DFT results

Compound, System, Theory, Remark, Transition-state energy relative to the separately adsorbed reactants [eV]
reaction Ru(hfac)* + O* → Ru(CF3C(O)CC(CF3)O)* + OH* on Ru(0001), hfac: hexafluoroacetylacetonate, optB88-vdW//rev-vdW-DF2, "the same calculation in rev-vdW-DF2 missed its lab check; the barrier may be far too high, as the path may not begin at the reactant's lowest pose", 1.57
the reaction IrCl2* + H* → IrCl* + HCl* on Ir(111), -, RPBE//rev-vdW-DF2, a bond is so stretched that an adsorbate may be little more than its pieces; the top lies below the separated reactants or products, 0.78
C2H2* + O* → CHC* + OH* on Cu(111), -, RPBE//rev-vdW-DF2, -, 1.14
the reaction H2O* + O* → 2 OH* on Al-terminated Al3Ta(110), -, rev-vdW-DF2, this method missed its lab check, 0.19
the reaction Co(iPr-amd)* + H* → Co* + HiPr-amd* on Co(0001), "HiPr-amd: N,N'-diisopropylacetamidine, iPr-amd: N,N'-diisopropylacetamidinate", r2SCAN+rVV10//rev-vdW-DF2, "the same calculation in rev-vdW-DF2 missed its lab check; its magnetic state may differ from rev-vdW-DF2's; the saddle is only one stage's, and another may be higher; DFT didn't follow the whole path", 1.82
reaction H2O* + Cl* → HCl* + OH* on Si/Ti-terminated C54-TiSi2(131) (axes a < b < c), -, rev-vdW-DF2, this method missed its lab check; freeing the products takes more than this barrier; a reactant or product has no intact minimum, 1.31
reaction NH3* + Cl* → NH2* + HCl* on Mo/Si-terminated tetragonal MoSi2(110), -, rev-vdW-DF2, this method missed its lab check, 1.53
the reaction Ni(iPr-amd)2* + H* → Ni(iPr-amd)* + HiPr-amd* on Ni-terminated δ-Ni2Si(100) (axes b < a < c), "HiPr-amd: N,N'-diisopropylacetamidine, iPr-amd: N,N'-diisopropylacetamidinate", r2SCAN+rVV10//rev-vdW-DF2, "the same calculation in rev-vdW-DF2 missed its lab check; only an estimate, as no saddle converged", 1.45
the reaction CH3C(O)CHC(CH2)O* + O* → CH2C(O)CHC(CH2)O* + OH* on Mo(321), -, rev-vdW-DF2, this method missed its lab check, 1.44
reaction Rh(C2H4)2(acac)* + O* → Rh(C2H4)2* + CH3C(O)2CHC(CH3)O* on Rh(211), acac: acetylacetonate, r2SCAN+rVV10//rev-vdW-DF2, "the same calculation in rev-vdW-DF2 missed its lab check; only an estimate, as no saddle converged; the slab's lower magnetic state isn't used", 0.45
WF2* + H* → WF* + HF* on W(110), -, optB88-vdW//rev-vdW-DF2, "the same calculation in rev-vdW-DF2 missed its lab check; only an estimate, as no saddle converged", 1.98
the reaction TaNCl3* + H* → TaNCl2* + HCl* on N-terminated ε-TaN(10-11), -, r2SCAN+rVV10//rev-vdW-DF2, "the same calculation in rev-vdW-DF2 missed its lab check; probably too high; only an estimate, as no saddle converged; a reactant or product has no intact minimum", 3.20
reaction Al(C2H5)3Cl* + Ti(N(CH3)2)2Cl* → Ti(N(CH3)2)2(C2H5)Cl* + Al(C2H5)2Cl* on Al-terminated γ-TiAl(110), -, r2SCAN+rVV10//rev-vdW-DF2, the same calculation in rev-vdW-DF2 missed its lab check; DFT didn't follow the whole path; the slab's lower magnetic state isn't used, 1.24
"TiSi(210) surface step from TiBr2* + H* to TiBr* + HBr* (reaction on the Si-terminated slab, bulk cell b < c < a)", -, rev-vdW-DF2, this method missed its lab check; the saddle is mainly another motion than the bond's breaking, 2.60
the reaction Ti(NH)Cl4* + H* → Ti(NH)Cl3* + HCl* on N/Ti-terminated TiN(100), -, r2SCAN+rVV10//rev-vdW-DF2, "the same calculation in rev-vdW-DF2 missed its lab check; only an estimate, as no saddle converged; a reactant or product has no intact minimum", 1.73
surface step RhH(CO)2* + H* → Rh(CO)2* + H2* on the Al/Rh-terminated (110) face of RhAl, -, rev-vdW-DF2, this method missed its lab check, 2.05
the reaction MoCp(NH)* + H* → Mo(NH)* + CpH* on Mo/N-terminated β-Mo2N(001), -, r2SCAN+rVV10//rev-vdW-DF2, "the same calculation in rev-vdW-DF2 missed its lab check; the saddle is only one stage's, and another may be higher; the barrier may be too low, as DFT didn't follow the whole path; DFT didn't follow the whole path; the saddle is mainly another motion than the bond's breaking", 2.56
surface reaction TiI4* + SiH3* ⟶ TiI3* + SiH3I* on the Si/Ti-terminated Ti5Si3(0001) slab, -, RPBE//rev-vdW-DF2, its magnetic state may differ from rev-vdW-DF2's; the program warned about an electronic state, 0.90
reaction ScCp2* + AlH(CH3)2Cl* → ScHCp2* + Al(CH3)2Cl* on Al/Sc-terminated Al3Sc(111), -, optB88-vdW//rev-vdW-DF2, "the same calculation in rev-vdW-DF2 missed its lab check; the saddle is only one stage's, and another may be higher; DFT didn't follow the whole path", 0.78
the reaction HI* + O* → OH* + I* on Si-terminated NiSi2(111), -, optB88-vdW//rev-vdW-DF2, "the same calculation in rev-vdW-DF2 missed its lab check; the path may rise further; only an estimate, as no saddle converged", 0.08
the reaction NH2* + O* → NH* + OH* on Si-terminated CoSi2(111), -, optB88-vdW//rev-vdW-DF2, the same calculation in rev-vdW-DF2 missed its lab check; a lower minimum lies just before the saddle; the top lies below the separated reactants or products, 0.47
the reaction Co(tmeda)(C2H5)Cl* + H* → Co(tmeda)Cl* + C2H6* on Al/Co-terminated CoAl(110), tmeda: tetramethylethylenediamine, rev-vdW-DF2, this method missed its lab check; the program warned about an electronic state, 1.14
surface reaction AlH(CH3)2Cl* + Ir(CO)3* ⟶ Al(CH3)2Cl* + IrH(CO)3* on the Al/Ir-terminated IrAl(110) slab, -, RPBE//rev-vdW-DF2, a bond is so stretched that an adsorbate may be little more than its pieces, 1.15
Al(N(CH3)2)2* + TiCl4* → Al(N(CH3)2)2Cl* + TiCl3* on the Al-terminated Al3Ti(110) surface, -, optB88-vdW//rev-vdW-DF2, the same calculation in rev-vdW-DF2 missed its lab check, 0.68